## single O atom adsorbed on Rh(111)
transition-state theory on PBEsol results
remark: the same calculation in r2SCAN+rVV10 missed its lab check on barriers
single-path hopping rate in the most favorable direction at 25 °C: 13000 s⁻¹
single-path hopping rate in the most favorable direction at 100 °C: 750000 s⁻¹
single-path hopping rate in the most favorable direction at 250 °C: 7.9e+07 s⁻¹
single-path hopping rate in the most favorable direction at 400 °C: 1e+09 s⁻¹

## single F atom adsorbed on Ru(10-10)
transition-state theory on PBEsol results
remark: the same calculation in r2SCAN+rVV10 missed its lab check on barriers
single-path hopping rate in the most favorable direction at 25 °C: 6.5e+10 s⁻¹
single-path hopping rate in the most favorable direction at 100 °C: 1.6e+11 s⁻¹

## single Ti adatom on Al(111) with both in-plane lattice constants reduced by 3%
transition-state theory on r²SCAN+rVV10 results
remark: not checked against measurements; functionals disagree on its spin; only a scale, as the barrier is under 3 kT
single-path hopping rate in the most favorable direction at 25 °C: 1.9e+11 s⁻¹
single-path hopping rate in the most favorable direction at 100 °C: 3.3e+11 s⁻¹
single-path hopping rate in the most favorable direction at 250 °C: 6.4e+11 s⁻¹
single-path hopping rate in the most favorable direction at 400 °C: 9.2e+11 s⁻¹

## single Mn adatom on Cu(100) with both in-plane lattice constants reduced by 3%
transition-state theory on RPBE with r²SCAN+rVV10's prefactor results
remark: not checked against measurements
single-path hopping rate in the most favorable direction at 25 °C: 1.4e+06 s⁻¹
single-path hopping rate in the most favorable direction at 100 °C: 2.6e+07 s⁻¹
single-path hopping rate in the most favorable direction at 250 °C: 7.5e+08 s⁻¹
single-path hopping rate in the most favorable direction at 400 °C: 4.8e+09 s⁻¹

## isolated V adatom on W(110)
transition-state theory on RPBE with r²SCAN+rVV10's prefactor results
remark: the same calculation in r2SCAN+rVV10 missed its lab check on barriers; functionals disagree on its spin
single-path hopping rate in the most favorable direction at 25 °C: 1000 s⁻¹
single-path hopping rate in the most favorable direction at 100 °C: 84000 s⁻¹
single-path hopping rate in the most favorable direction at 250 °C: 1.3e+07 s⁻¹
single-path hopping rate in the most favorable direction at 400 °C: 2.1e+08 s⁻¹

## Co adatom on pseudomorphic 2 ML Ag/Pt(111)
transition-state theory on r²SCAN+rVV10 with PBEsol's prefactor results
remark: not checked against measurements; the slab's magnetism may be an artefact; the added element's arrangement is assumed; only a scale, as the barrier is under 3 kT
single-path hopping rate in the most favorable direction at 25 °C: 5e+11 s⁻¹
single-path hopping rate in the most favorable direction at 100 °C: 6.8e+11 s⁻¹
single-path hopping rate in the most favorable direction at 250 °C: 9.5e+11 s⁻¹
single-path hopping rate in the most favorable direction at 400 °C: 1.1e+12 s⁻¹